DFT results

With PET-OMat-S (machine-learned potential), we obtain for V2MoSi2 [P4/mbm] an enthalpy of formation of -0.44 eV/atom.